Computed values

According to r2SCAN+U, RaCr2O6 in C2/m has a magnetic moment of 0.22 μB per atom.
At the r²SCAN level, CuInSSe in I2_12_12_1, orthorhombic shows a mass density of 5.26 g/cc, an energy relative to competing phases of 5 meV/atom and a cohesive energy of the solid of 3.54 eV atom⁻¹.
According to AMSET (on r2SCAN's bands), Au2Ca5N4 in P4/ncc, tetragonal has a photodiode electron mobility μ_n of 15.8 cm²/Vs and a hole mobility in the photodiode of 2.7 cm²/Vs.
At the r²SCAN level, N5Zr4 in C2/m, monoclinic shows a magnetic moment of 0.00 μB per atom.